Computed values

HSE06 ΔSCF on r2SCAN geometries run on amorphous 1:4:1 indium-gallium-zinc oxide, O atom (neighbours Ga at 1.86 Å (which has 5 O), Ga at 1.87 Å (5 O), Ga at 1.94 Å (5 O); 2.64 Å from the defect) at an O vacancy (charge 0; the missing O was bonded to 1 In, 1 Ga and 1 Zn; nearest metals In at 2.3 Å, Zn at 2.3 Å, Ga at 2.6 Å, Ga at 2.6 Å and Zn at 3.2 Å) (remark: not checked against measurements; a learned potential made the glass; it may ionize in a larger cell; includes a lasting rearrangement of the glass) finished: core-level O 1s binding-energy shift (relative to its element's mean in the defect-free film) = -0.76 eV
RPBE//rev-vdW-DF2 run on decomposition of surface-bound IrF6 to surface-bound IrF5 and F on Ir(211) with 3.7 coadsorbed Al atoms per nm², 1.09 nm² cell (remark: the surface itself rearranges; the top lies below the separated reactants or products) finished: energy of the transition state relative to the gas-phase reactant = -4.20 eV
r2SCAN run on AlN (F-43m), cleavage on the (111) plane, cut between atomic planes 1.89 Å apart, with Al outermost on one side and N on the other finished: traction (at a rigid opening of 0.15 Å) = 32.5 GPa, traction (at a rigid opening of 0.3 Å) = 48.5 GPa, traction (at a rigid opening of 0.45 Å) = 54.7 GPa, traction (at a rigid opening of 0.6 Å) = 55.9 GPa, traction (at a rigid opening of 0.8 Å) = 53.3 GPa, traction (at a rigid opening of 1.05 Å) = 46.6 GPa
ωB97X-D3(BJ) run on the reactant complex of the gas-phase ligand exchange Ta(CH3)2Cl3 + Al(CH3)3 → Ta(CH3)3Cl2 + Al(CH3)2Cl, singlet finished: Al-Cl distance (bond that the reaction forms) = 2.61 Å, Al-Cl Mayer bond order (bond that the reaction forms) = 0.25
ωB97M-V/SMD//B3LYP-D4 run on aqueous cleavage of the Si-As bond of SiH2(OH)-AsH2 (a cluster model of arsenic-doped silicon) by HF with H3O⁺, 3 further explicit waters, etchant at 1 mol/L, its parts already together, associative path (remark: this method missed its lab check) finished: electronic energy of the third intermediate relative to the separated reactants (adduct) = -30.0 kJ/mol, electronic energy of the fourth transition state relative to the separated reactants (Si-As breaks) = -30.5 kJ/mol, electronic energy of the product complex relative to the separated reactants = -119.7 kJ/mol
PBEsol run on single W atom adsorbed on the H-passivated Ge(100)-2×1 surface with one H per dimer atom, including any reaction with the surface (remark: the same calculation in r2SCAN+rVV10 missed its lab check; an atom lies within the surface; it reacts with the surface, and a lower structure may well be missing) finished: binding energy against the free atom (positive if bound) = 6.43 eV
transition-state theory on rev-vdW-DF2//r2SCAN+rVV10 run on hydroxylated α-cristobalite SiO2(101) (single silanols, 4.9 OH/nm²), reaction O-SiMeCl2* + NH3 → O-SiMeCl(NH2)* + HCl (co-reactant's ligand exchange; following O-H* + SiMeCl3 → O-SiMeCl2* + HCl; the grafted Si is bonded to one O of the surface), 1.63 nm² cell (remark: r2SCAN+rVV10 missed its lab check on barriers; the products lie above the transition state) finished: log10 of the rate of crossing the barrier in s⁻¹ (from the gas at 1 Torr, per free site, 100 °C) = -0.1, log10 of the rate of crossing the barrier in s⁻¹ (from the gas at 1 Torr, per free site, 200 °C) = 0.1, log10 of the rate of crossing the barrier in s⁻¹ (from the gas at 1 Torr, per free site, 300 °C) = 0.2, log10 of the rate of crossing the barrier in s⁻¹ (from the gas at 1 Torr, per free site, 400 °C) = 0.3, log10 of the rate constant of crossing the barrier in s⁻¹ (from the adsorbed state, 100 °C) = 0.7, log10 of the rate constant of crossing the barrier in s⁻¹ (from the adsorbed state, 200 °C) = 2.8
PBEsol run on rutile TiO2 with 1 Zn for Ti and 2 interstitial H in 16 formula units, lowest arrangement found, stress-free, space group P1, the ideal rutile cell's axes a ≤ b, single domain at 0 K and fixed strain (remark: the same calculation in r2SCAN+rVV10 missed its lab check; the rutile cell can't hold a distortion that may lower it; a very soft mode makes the permittivity uncertain along one axis; functionals disagree over twofold along one direction; functionals disagree on whether it's polar; the cell is polar, so this may be a frozen ferroelectric's response; undoped rutile TiO2 comes out much too soft) finished: lowest principal static permittivity = 124, middle principal static permittivity = 193, highest principal static permittivity = 600